Calculations on random substitution of zirconium by aluminum in Al3Zr (I4/mmm) (tetragonal D0_23, overall defect site fraction 2.9/100, or 12% on the zirconium sublattice) with PBEsol yield a shortest distance from Zr to the nearest Zr of 3.92 Å, a shortest distance from Zr to the nearest Al of 2.79 Å and a shortest distance from Al to the nearest Al of 2.72 Å.